Computed values

InGa5Sb5As (space group P3m1) was studied in optB86b-vdW (remark: doubtful: it includes the strain energy of another functional's geometry), where its enthalpy of formation equals -0.11 eV per atom.
Within HSE12, Ag2BC2 (space group I4/mmm) is found to have a mean atomic volume of 12.8 Å³/atom.
Within DSH+SOC, AsN2F5 (space group Immm) is found to have a calculated Eg (direct) of 11.62 eV.
Within PBEsol, Y3Mg2Al (space group P4/mmm) (on the lattice of Y3Ag2Al) is found to have an electrical resistivity at 300 K of 92.6 micro-ohm cm.
W2RhCo (space group I4/mmm) was studied in r²SCAN, where its electronic density of states near the Fermi level (within about 0.2 eV) equals 0.479 states/eV per atom, its mean magnitude of the group velocity on the Fermi surface equals 6.652 10⁵ m/s, its Drude plasma energy ħω_p averaged over directions equals 6.697 eV, its bare in-plane plasma frequency ωp,ab equals 6.974 eV, its bare c-axis plasma frequency ωp,c equals 6.104 eV and its ρ × λ (directional average) equals 8.088 10⁻¹⁶ Ω m².
Within HSE06, Sc3Pd2Au (space group P4/mmm) is found to have an electronic density of states near the Fermi level (within about 0.2 eV) of 0.503 states/eV per atom.
Pb4Cd2Se5Te (space group P-3m1) was studied in PET-MAD-S 1.6 (machine-learned potential), where its VRH shear modulus G equals 20.29 GPa, its Young's modulus (Voigt–Reuss–Hill average) equals 53.60 GPa, its elastic stiffness constant C11 equals 73.62 GPa, its elastic stiffness constant C12 equals 37.63 GPa, its elastic stiffness constant C13 equals 38.61 GPa and its elastic stiffness constant C33 equals 72.59 GPa.
CoCu (space group Amm2) was studied in PBEsol (remark: doubtful), where its magnetization M equals 0.78 μB/atom.